{"formula": "Y3RhAlIn2Ge2", "sg": "Ama2", "xc": "r²SCAN", "mean distance from In to its 6 nearest neighbours [Å]": 2.858}